RbLiFe2Si4O12 (C2) | derived from the RPA on the spins' coupling (on r2SCAN+U's orbitals) | lead of the best antiparallel order over parallel spins by the RPA 10 meV per magnetic atom
CrOF (#31) | derived from the RPA on the spins' coupling (on r2SCAN+U's orbitals) | lead of the best antiparallel order over parallel spins by the RPA 11 meV per magnetic atom